formula & system & method & remark & shortest Mn-Ir distance from the solute [Å] & Bader charge of the Mn solute [e] & Hirshfeld magnetic moment of the Mn solute [μB] & Voronoi volume of the Mn solute [Å³] \\
\hline
Mn at the coincidence interface of Ir(111) with Al-terminated α-Al2O3(0001) & most stable site, one solute atom per 0.77 nm², matched at 3:1 surface cells, rotated by 30°, Al2O3 strained by -1.1% and -1.1% & r²SCAN & an idealized interface, with no sites tried inside the Al2O3 & 2.67 & 1.04 & 3.49 & 13.8 \\